crystal; space group; system; functional; remark; result
TiNb11; Immm; at p = 4 GPa; r2SCAN; -; theoretical band-gap energy 0.0 eV
Ni4P2O9; Pnma; -; PBEsol; -; maximum site-projected spin moment 1.550 μ_B
MgLa2FeO6; C2/m; at p = 2 GPa; r2SCAN; doubtful: the run may have ended in a false, metastable or unconverged electronic or spin state; "minimum first-shell distance around Fe 1.876 Å; longest Fe bond length in the first coordination shell 1.877 Å"
PtZr2S3Se3; R3; -; MACE-MPA-0+D3(BJ) (machine-learned potential); -; "Voigt–Reuss–Hill shear modulus 11.73 GPa; polycrystalline Young's modulus (Hill) 31.78 GPa; stiffness matrix element C11 79.30 GPa; stiffness matrix element C12 48.07 GPa; stiffness matrix element C13 20.85 GPa; stiffness matrix element C33 34.89 GPa"